compound  space group  theory  result
ordered Hf0.6Zr0.4S1.2Se0.8  P3m1  rVV10  elastic constant C33 42.86 GPa; elastic constant C44 10.14 GPa; Poisson's ratio (Hill average) 0.239
NaAl2BiO6  R3  PBEsol  elastic constant C33 229.3 GPa; elastic constant C44 72.30 GPa; Poisson's ratio (Hill average) 0.267; longitudinal speed of sound in a polycrystal 6.489 km/s; transverse speed of sound in a polycrystal 3.661 km/s; elastic Debye temperature 554.1 K
Zr3TaV4Ge4  I4mm  HSE06  elastic constant C33 344.0 GPa; elastic constant C44 106.9 GPa; Poisson's ratio (Hill average) 0.286; longitudinal speed of sound in a polycrystal 5.994 km/s; transverse speed of sound in a polycrystal 3.281 km/s; elastic Debye temperature 430.3 K
V2Pt3Zn  P4/mmm  HSE06  elastic constant C33 367.3 GPa; elastic constant C44 130.4 GPa; Poisson's ratio (Hill average) 0.278; longitudinal speed of sound in a polycrystal 5.204 km/s; transverse speed of sound in a polycrystal 2.885 km/s; elastic Debye temperature 397.4 K
NaAlGeO4  I-4  PBEsol  elastic constant C33 60.75 GPa; elastic constant C44 34.07 GPa; Poisson's ratio (Hill average) 0.271; longitudinal speed of sound in a polycrystal 5.241 km/s; transverse speed of sound in a polycrystal 2.938 km/s; elastic Debye temperature 403.3 K
Ba2AuP  R3m  PBEsol  elastic constant C33 46.12 GPa; elastic constant C44 16.91 GPa; Poisson's ratio (Hill average) 0.296; longitudinal speed of sound in a polycrystal 2.811 km/s; transverse speed of sound in a polycrystal 1.513 km/s; elastic Debye temperature 154.1 K
Ta2Mn3Be  R-3m  HSE06  elastic constant C33 390.2 GPa; elastic constant C44 72.13 GPa; Poisson's ratio (Hill average) 0.356; longitudinal speed of sound in a polycrystal 5.542 km/s; transverse speed of sound in a polycrystal 2.618 km/s; elastic Debye temperature 379.7 K
MgYZn2Pb  I-4m2  PBEsol  elastic constant C33 121.0 GPa; elastic constant C44 35.82 GPa; Poisson's ratio (Hill average) 0.257; longitudinal speed of sound in a polycrystal 3.998 km/s; transverse speed of sound in a polycrystal 2.285 km/s; elastic Debye temperature 273.4 K
Co2TiSi2  I4/mmm  HSE06  elastic constant C33 381.0 GPa; elastic constant C44 97.70 GPa; Poisson's ratio (Hill average) 0.274; longitudinal speed of sound in a polycrystal 7.676 km/s; transverse speed of sound in a polycrystal 4.283 km/s; elastic Debye temperature 614.0 K
ScCuIn  P63/mmc  HSE06  elastic constant C33 114.8 GPa; elastic constant C44 49.55 GPa; Poisson's ratio (Hill average) 0.253; longitudinal speed of sound in a polycrystal 4.779 km/s; transverse speed of sound in a polycrystal 2.749 km/s; elastic Debye temperature 340.3 K
Y3Ag2In  P4/mmm  PBEsol  elastic constant C33 98.30 GPa; elastic constant C44 40.47 GPa; Drude plasma energy (mean over directions) 3.369 eV; Drude plasma energy (in the basal plane) 3.501 eV; Drude plasma energy (along c) 3.090 eV; resistivity times mean free path, ρλ (mean over directions) 18.28 10⁻¹⁶ Ω m²
BaTiN2  P4/nmm  PBEsol  elastic constant C33 139.4 GPa; elastic constant C44 35.08 GPa; Poisson's ratio (Hill average) 0.314; longitudinal speed of sound in a polycrystal 5.601 km/s; transverse speed of sound in a polycrystal 2.914 km/s; elastic Debye temperature 389.0 K
V3Mo3Pd2  R32  PBEsol  elastic constant C33 330.4 GPa; elastic constant C44 118.1 GPa; Poisson's ratio (Hill average) 0.336; longitudinal speed of sound in a polycrystal 6.147 km/s; transverse speed of sound in a polycrystal 3.058 km/s; elastic Debye temperature 421.2 K
ordered HfGa0.5Al1.5  R-3m  PBEsol  elastic constant C33 251.5 GPa; elastic constant C44 97.77 GPa; Drude plasma energy (mean over directions) 2.352 eV; Drude plasma energy (in the basal plane) 2.275 eV; Drude plasma energy (along c) 2.500 eV; resistivity times mean free path, ρλ (mean over directions) 35.07 10⁻¹⁶ Ω m²
Sc2TiAlC  P4/mmm  PBEsol  elastic constant C33 292.1 GPa; elastic constant C44 93.96 GPa; Drude plasma energy (mean over directions) 2.946 eV; Drude plasma energy (in the basal plane) 2.881 eV; Drude plasma energy (along c) 3.070 eV; resistivity times mean free path, ρλ (mean over directions) 19.54 10⁻¹⁶ Ω m²
LiCu2VSe4  P-42m  PBEsol  elastic constant C33 33.22 GPa; elastic constant C44 3.18 GPa; Poisson's ratio (Hill average) 0.310
MoAlSb  I4mm  PBEsol  elastic constant C33 311.7 GPa; elastic constant C44 139.3 GPa; Drude plasma energy (mean over directions) 1.501 eV; Drude plasma energy (in the basal plane) 1.464 eV; Drude plasma energy (along c) 1.573 eV; resistivity times mean free path, ρλ (mean over directions) 73.46 10⁻¹⁶ Ω m²
Cd2SrO3  P-3m1  r2SCAN  elastic constant C33 185.8 GPa; elastic constant C44 49.23 GPa; Poisson's ratio (Hill average) 0.330; longitudinal speed of sound in a polycrystal 5.232 km/s; transverse speed of sound in a polycrystal 2.637 km/s; elastic Debye temperature 362.3 K
Zr2HfC2N  P-3m1  PBEsol  elastic constant C33 483.1 GPa; elastic constant C44 199.8 GPa; Drude plasma energy (mean over directions) 5.305 eV; Drude plasma energy (in the basal plane) 5.660 eV; Drude plasma energy (along c) 4.511 eV; resistivity times mean free path, ρλ (mean over directions) 15.30 10⁻¹⁶ Ω m²
CaPt3B  P4mm  PBEsol  elastic constant C33 240.4 GPa; elastic constant C44 13.70 GPa; Poisson's ratio (Hill average) 0.404
Hf2Zr3Rh  R-3m  PBEsol  elastic constant C33 228.6 GPa; elastic constant C44 51.75 GPa; Drude plasma energy (mean over directions) 3.546 eV; Drude plasma energy (in the basal plane) 3.237 eV; Drude plasma energy (along c) 4.095 eV; resistivity times mean free path, ρλ (mean over directions) 13.22 10⁻¹⁶ Ω m²
SrCu2Si  P6_3/mmc  PBEsol  elastic constant C33 105.5 GPa; elastic constant C44 16.01 GPa; Poisson's ratio (Hill average) 0.290; longitudinal speed of sound in a polycrystal 4.676 km/s; transverse speed of sound in a polycrystal 2.542 km/s; elastic Debye temperature 315.8 K
ScTiZn  P4/nmm  PBEsol  elastic constant C33 123.0 GPa; elastic constant C44 75.16 GPa; Drude plasma energy (mean over directions) 2.881 eV; Drude plasma energy (in the basal plane) 3.259 eV; Drude plasma energy (along c) 1.911 eV; resistivity times mean free path, ρλ (mean over directions) 15.46 10⁻¹⁶ Ω m²
Ba4SSe3  P4/mmm  LDA  elastic constant C33 108.2 GPa; elastic constant C44 16.43 GPa; Poisson's ratio (Hill average) 0.265; longitudinal speed of sound in a polycrystal 3.958 km/s; transverse speed of sound in a polycrystal 2.239 km/s; elastic Debye temperature 229.9 K